Calculated properties

Q: What does r2SCAN+rVV10, quasi-harmonic to first order give for ordered NiTe0.5S1.5 (R-3m)?
A: The average linear thermal expansion coefficient at 300 K (dispersion-corrected r2SCAN) is 4.1 ×10⁻⁶ K⁻¹, the mean αL (r²SCAN, 300–1000 K) is 4.4 ×10⁻⁶ K⁻¹, the thermodynamic Gruneisen parameter γth at T = 300 K from the r2SCAN meta-GGA is 0.35 and the αV BT (300 K, r²SCAN) is 0.72 MPa/K.

Q: What does r2SCAN+rVV10, quasi-harmonic to first order give for CdAl30SiSb32 (P-42m)?
A: The average linear thermal expansion coefficient at 300 K (dispersion-corrected r2SCAN) is 4.4 ×10⁻⁶ K⁻¹, the mean αL (r²SCAN, 300–1000 K) is 5.0 ×10⁻⁶ K⁻¹, the thermodynamic Gruneisen parameter γth at T = 300 K from the r2SCAN meta-GGA is 0.56 and the αV BT (300 K, r²SCAN) is 0.72 MPa/K.